MACE-MPA-0+D3(BJ) (machine-learned potential) predicts that Mg4CdSTe4 (Imm2, #44) has an enthalpy of formation of -0.81 eV per atom.
PBE gives V2Hf2GeSi (P4mm, #99) (remark: doubtful: it includes the strain energy of another functional's geometry) an enthalpy of formation of -0.66 eV per atom.
PBE gives In2GaPSb2 (P3m1) an enthalpy of formation of -0.15 eV per atom.
PET-MAD-S 1.6 (machine-learned potential) predicts that a nanosheet of bismuth monophosphide (remark: doubtful: it relaxed to a cell whose proportions differ from the given one's by over 8%) has an enthalpy of formation of 0.16 eV per atom.
r2SCAN predicts that CdCu5O6 (Cm, #8) (remark: doubtful: it includes the strain energy of another functional's geometry) has an enthalpy of formation of -0.65 eV per atom.
PBEsol gives LuYLa2O6 (Pm, #6) (remark: doubtful: it includes the strain energy of another functional's geometry) an enthalpy of formation of -3.47 eV per atom.
LDA predicts that Li2SbPO6 (R-3, #148) has an enthalpy of formation of -2.10 eV per atom.
LDA gives In2BiSe4 (P4/nnc) an enthalpy of formation of -0.43 eV per atom.
WC gives ordered Si0.5Ge0.5 (P63/mmc, #194) an enthalpy of formation of 0.30 eV per atom.
PET-OMAD-S (machine-learned potential) predicts that ordered W0.75Mo0.25S2 (P-6m2, #187) (remark: doubtful: it includes the strain energy of another functional's geometry) has an enthalpy of formation of -0.92 eV per atom.
PBEsol gives NiSi2 (Fm-3m) an enthalpy of formation of -0.45 eV per atom. In experiments on it, the formation enthalpy is -0.296 eV/atom.
AM05 predicts that CoRu5NbTa (Pmm2, #25) has an enthalpy of formation of -0.16 eV per atom.
PW91 predicts that MoHfCN (R3m, #160) (remark: doubtful: it includes the strain energy of another functional's geometry) has an enthalpy of formation of -0.78 eV per atom.
MACE-MPA-0 (machine-learned potential) gives ordered Mg0.4Zn0.6S (R3m, #160) an enthalpy of formation of -1.04 eV per atom.
PBE predicts that Ga2ZnLa2Li (P-6m2, #187) has an enthalpy of formation of -0.42 eV per atom.
r2SCAN gives AuSbS2 (R3m, #160) an enthalpy of formation of 0.03 eV per atom.